Simulation summary

Calculations on ordered LaSe$_{1.5}$S$_{0.5}$ in Imm2, No. 44 with HSE06 yield an energy of mixing ΔE$_{mix}$ (reference states: LaSe$_{2}$ and LaS$_{2}$, both in space group Immm) of 27.18 meV per atom.